DFT results

[r2SCAN meta-GGA] CaB2S4 (space group Cc), neutral B antisite on the S site (site 2 of 4), 42-atom supercell, referenced to the pure elements: formation energy = 3.3 eV
[PET-OMat-S (machine-learned potential)] TaMo4S10 (space group Cm), neutral S vacancy (site 5 of 10), 30-atom supercell, referenced to the pure elements (remark: doubtful: it includes the strain energy of another functional's geometry): formation energy = 2.9 eV
[r2SCAN+SOC] ScPd14Zn (space group P4/mmm), neutral Pd vacancy (site 2 of 5), 32-atom supercell, referenced to the pure elements (remark: doubtful: it includes the strain energy of another functional's geometry): formation energy = 1.1 eV
[PET-OMat-S (machine-learned potential)] LaY2Al9 (space group C2/m), neutral Al vacancy (site 1 of 3), 36-atom cell, from the pure elements: formation energy = 1.4 eV
[MACE-MPA-0 (machine-learned potential)] WMoGe2Si2 (space group Amm2), neutral Ge antisite on the Si site (next to 3 Ge, 3 Mo, 2 Si and 2 W), 36-atom supercell, referenced to the pure elements: formation energy = 0.6 eV
[r2SCAN meta-GGA] NiAu2Sb6 (space group P-31m), neutral Xe in an interstitial position, 27-atom supercell, referenced to the pure elements: formation energy = 3.7 eV
[HSE06 hybrid DFT] SrPtGa6 (space group P4/mmm), neutral Pt vacancy, 32-atom cell, from the pure elements (remark: doubtful: it includes the strain energy of another functional's geometry): formation energy = 3.1 eV
[r2SCAN meta-GGA] Pb7S4Se3 (space group C2/m), neutral S antisite on the Se site (site 1 of 2), 42-atom supercell, referenced to the pure elements: formation energy = 0.0 eV
[HSE06 hybrid DFT] ZrTa4C5 (space group I4/mmm), neutral Zr vacancy, 50-atom supercell, referenced to the pure elements (remark: doubtful: it includes the strain energy of another functional's geometry): formation energy = 6.2 eV
[r2SCAN meta-GGA] HfRh6Si4 (space group P-6m2), neutral Rh antisite on the Si site (9-fold site), 33-atom supercell, referenced to the pure elements: formation energy = 5.7 eV
[DFT (PBEsol)] SrPd2ZnGa (space group I-4m2), neutral Zn vacancy, 25-atom supercell, referenced to the pure elements: formation energy = 1.1 eV
[TM] Hf2Pd9Bi (space group P4/mmm), neutral Bi antisite on the Pd site (site 1 of 4), 24-atom supercell, referenced to the pure elements (remark: doubtful: it includes the strain energy of another functional's geometry): formation energy = 2.2 eV